Calculations on O vacancy in Sb4O4(SO4)(OH)2 (space group Pca21) (site 4a at 0.12 0.49 0.59) with DFT-HSE06 (remark: further charges may be stable) yield a (0/2+) charge transition level above the VBM of 2.24 eV, a (0/2+) charge transition level below the CBM of 2.41 eV, a (2-/0) charge transition level above the VBM of 3.06 eV and a (2-/0) charge transition level below the CBM of 1.58 eV.

Calculations on the Mg self-interstitial in magnesium fluoride (space group Pbcn) with DD-RSH-CAM (remark: further charges may be stable) yield a (+/2+) charge transition level above the VBM of 11.67 eV and a (+/2+) charge transition level below the CBM of 2.69 eV.

Calculations on an O monovacancy in Ba3GeO5 (space group I4/mcm) (on the 4c site with fractional coordinates (0, 0, 0)) with DD-RSH-CAM (remark: further charges may be stable; The perfect crystal gains by a distortion that a defect or a carrier set off in another calculation, so it is probably unstable at 0 K, and these numbers are for the undistorted form) yield a (+/2+) charge transition level above the VBM of 3.69 eV, a (+/2+) charge transition level below the CBM of 2.31 eV, a (0/+) charge transition level above the VBM of 4.91 eV and a donor ionization energy (0/+) of 1.09 eV.

With PBE0, we obtain for a pair made of a La substitutional on Ca and a La substitutional on Ca in alpha-calcium fluoride a binding energy (La_Ca^{•} + La_Ca^{•} ⇌ (La_Ca-La_Ca)^{••}, positive means attraction) of -0.56 eV, a binding energy (La_Ca^{×} + La_Ca^{•} ⇌ (La_Ca-La_Ca)^{•}, positive means attraction) of 0.40 eV and a binding energy (La_Ca^{×} + La_Ca^{×} ⇌ (La_Ca-La_Ca)^{×}, positive means attraction) of 1.02 eV.

Calculations on Sr vacancy in SrZnF4 (space group I41/a) (in the growth that favours it most) with r2SCAN with HSE06 band edges yield a formation energy (E_F = E_g/2) of -0.90 eV.

Calculations on a (0001)-oriented surface of Fe7Al2 (space group P-3m1) (Fe termination above Fe and Fe and, on the other side, Al termination above Fe) with DFT-r2SCAN yield an average surface energy of 2.49 J/m^2 and a tensile surface stress averaged over both faces and all in-plane directions of 2.0 N/m.

Calculations on a (001)-oriented surface of gadolinium aluminate perovskite (2 O termination above O) with DFT-r2SCAN yield an E_surf of 1.76 J/m^2.

With DFT-r2SCAN, we obtain for Sr4PtO6 (space group R-3c) an energy above the ground-state hull of 0.0 meV atom⁻¹, a cohesive energy per atom of 5.21 eV per atom, a density of 6.52 g/cm^3 and a ΔH_f (incl. SOC) of -2.496 eV per atom.

With DFT-r2SCAN, we obtain for a pair made of a N substitutional on O and a Sr substitutional on Hf in monoclinic hafnium dioxide (space group P2_1/c) (remark: the host may rearrange around N_O(+3); the host may rearrange around Sr_Hf(0)) a binding energy (N_O^{•••} + Sr_Hf^{×} ⇌ (N_O-Sr_Hf)^{•••}, positive means attraction) of 2.97 eV.

Calculations on the (001) surface of Ca3SnS4 (space group P4/mmm) (ending in CaS over CaS and CaS, from the bulk band edges) with DFT-r2SCAN yield an E_vac − E_VBM of 2.93 eV.

With r2SCAN with HSE06 band edges, we obtain for a La monovacancy in LaYZn2As2O2 (space group P4mm) (in the growth limit that most favours this defect) (remark: further charges may be stable) a formation energy (E_F = E_g/2) of 2.55 eV.

With r2SCAN with HSE06 band edges, we obtain for a Na substitutional on Ca in Ca2(Se2O5)(SeO3) (space group P-1) (crystallographic site 2i, (x, y, z) = (0.21, 0.34, 0.04)) a no. of unpaired electrons for defect charge +1 of 0.00, a no. of unpaired electrons for defect charge 0 of 1 and a no. of unpaired electrons for defect charge -1 of 0.00.

With DFT-r2SCAN, we obtain for a (110)-oriented surface of A15 V3Ir (V termination above V and Ir) a work function of 4.11 eV.

With DFT-r2SCAN, we obtain for an isolated Cu solute atom in Mn7Pd9 (space group I4/mmm) (remark: it replaces Pd; with a chemical potential of -0.35 eV for the replaced atom) a solution enthalpy referenced to the pure solute element of -0.22 eV.

With r2SCAN+rVV10, we obtain for a configurationally random alloy of PbxHg1−xTe (x = 0.733) (space group Fm-3m) an avg. NN spacing (Pb–Te) of 3.25 angstrom and an avg. NN spacing (Hg–Te) of 3.19 angstrom.

With DFT-r2SCAN, we obtain for a (101)-oriented surface of AuSn4 (space group I4_1/a) (half a layer of Sn termination above Sn, Sn and Au) a work function of 4.28 eV.

With DFT-r2SCAN, we obtain for diffusion of interstitial As in cadmium telluride (q=+1) (remark: this method missed its lab check) an energy barrier for migration in three dimensions of 0.59 eV.

Calculations on Li on the Mg site in Li2MgBr4 (space group Cmmm) with r2SCAN with HSE06 band edges (remark: further charges may be stable) yield an emission FWHM at 300 K for electron capture in charge state 0 of 0.67 eV.

Calculations on a (101)-oriented surface of Rh4Zn2AlSn (space group P4/mmm) (half a layer of Zn termination above 2 Rh) with DFT-r2SCAN yield an E_surf of 2.04 J/m^2.

Calculations on a Se monovacancy in NaCl-type barium selenide (in the growth limit that most favours this defect) with r2SCAN+rVV10 with HSE06 band edges (remark: further charges may be stable) yield a ΔE_f(q = +2) with the Fermi energy at the VBM of -3.70 eV, a ΔE_f(q = +1) with the Fermi energy at the VBM of -2.26 eV and a ΔE_f(q = 0) with the Fermi energy at the VBM of 0.44 eV.

Calculations on S on the Se site in tungsten sulfoselenide (space group P-3m1) (in the growth limit that most favours this defect) with r2SCAN+rVV10 with HSE06 band edges yield a formation energy (E_F = E_g/2) of -0.06 eV.

With DFT-r2SCAN, we obtain for a (110)-oriented surface of HgBeS2 (space group I-42d) (S termination above HgBe, from the bulk band edges) an electron affinity (EA) of 4.22 eV.

With r2SCAN+rVV10 with HSE06 band edges, we obtain for Fe on Sb's site in Ba2GeSb4S10 (space group P42/mbc) (site 8h at 0.04 0.84 0) a ZPL energy for hole capture by the -1 charge state of 1.03 eV, a d_FC (hole capture, initial charge state -1) of 0.39 eV, a ⟨ħω⟩ (h⁺ capture, initial q = -1) of 29 meV, a lower bound on the Huang–Rhys factor S for hole capture in charge state -1 of 13.5, a classical barrier for nonradiative hole capture in charge state -1 of 0.27 eV and a peak photon energy emitted if hole capture by the -1 charge state is radiative of 0.64 eV.

With r2SCAN with HSE06 band edges, we obtain for S on the Zn site in ZnBe2S3 (space group Fdd2) a full width at half maximum of the emission band at 300 K for hole capture at charge -1 of 0.62 eV.